Simulation summary

According to LAK on r2SCAN geometries, an O atom (bonded to 1 In, 1 Ga and 2 Zn; to 1 In and 3 Zn without the defect; 3.56 Å from the defect) at interstitial H (charge -1; as a hydroxyl; nearest metals Zn at 2.4 Å, Zn at 2.6 Å, In at 2.8 Å, Zn at 3.2 Å and In at 3.3 Å) in low-density a-InGaZnO4 model with ρ = 5.53 g·cm⁻³ (remark: such values missed their lab check; a learned potential made the glass; metals trap two of the electrons, and in HSE06 such forms are almost never as stable as charge +1; the sign means little, as η is near 1) has a nuclear quadrupole coupling constant C_Q of ¹⁷O of -3.20 MHz.